## GaInN₂ (R3̄m)
r²SCAN results
remark: without LO-TO splitting
top optical phonon: 591 cm⁻¹

## TaSiGe (P3212)
r²SCAN results
remark: without LO-TO splitting
top optical phonon: 362 cm⁻¹

## In₃CdRh₂ (Fmmm)
GGA-PBEsol results
remark: without LO-TO splitting
top optical phonon: 238 cm⁻¹

## FeCaO₄ (I4₁/a)
SevenNet-0 (machine-learned potential) results
remark: without LO-TO splitting
top optical phonon: 637 cm⁻¹

## LuTaN2 (P63/mmc)
HISS results
remark: without LO-TO splitting
top optical phonon: 719 cm⁻¹

## Pt₂CuSi (C2/m)
GGA-PBEsol results
remark: without LO-TO splitting
top optical phonon: 324 cm⁻¹

## AlGaAu₂O₄ (Pmma)
GGA-PBEsol results
remark: without LO-TO splitting
top optical phonon: 712 cm⁻¹

## W2IrNi (P4/mmm)
GGA-PBEsol results
remark: without LO-TO splitting
top optical phonon: 214 cm⁻¹

## Al₃CuAs₂Se₂ (P4̄m2)
DFT-LDA results
remark: without LO-TO splitting
top optical phonon: 401 cm⁻¹

## WPt2 (Immm), +1% biaxial strain in the (001) plane
HSE results
remark: without LO-TO splitting
top optical phonon: 194 cm⁻¹

## SnPd₃Mg₂ (P3̄m1)
PET-OMAD-S (machine-learned potential) results
remark: without LO-TO splitting
top optical phonon: 269 cm⁻¹

## IrCsTe₂ (R3̄m), ε = +2.25% along [0001], all other strain components zero
GGA-PBEsol results
remark: without LO-TO splitting
top optical phonon: 174 cm⁻¹

## TaIr (P4/mmm)
PET-MAD-S 1.6 (machine-learned potential) results
remark: without LO-TO splitting
top optical phonon: 142 cm⁻¹

## AlS (P6₃/mmc), with the lattice vectors of GaS
r²SCAN+D3(BJ) results
remark: without LO-TO splitting
top optical phonon: 504 cm⁻¹

## Xe (P6₃/mmc), pressure: 1.5 GPa
vdW-DF3-opt1 results
remark: without LO-TO splitting
top optical phonon: 76 cm⁻¹

## AlCd₂AgTe₄ (I4̄2m), -1.5% (001) biaxial strain
HSE results
remark: without LO-TO splitting
top optical phonon: 304 cm⁻¹